formula  space group  case  method  calculated minimum direct band gap [eV]
ordered PbS0.75Se0.25  R-3m, rhombohedral  (11-20) slab, 8.6 Å thick film  PBE  1.422